Computed values

At the DFT (r2SCAN) level, P at the coincidence interface of Rh(111) with Al-terminated α-Al2O3(0001) (most stable site, one solute atom per 0.75 nm², matched at 3:1 surface cells, rotated by 30°, Al2O3 strained by -2.2% and -2.2%) (remark: an idealized interface, with no sites tried inside the Al2O3; the host has moments that may be an artifact) shows a shortest P-Rh distance from the solute of 2.33 Å, a shortest P-O distance from the solute of 2.87 Å, a shortest P-Al distance from the solute of 2.88 Å, a Bader charge of the P solute of -0.05 e and a Voronoi volume of the P solute of 13.0 Å³.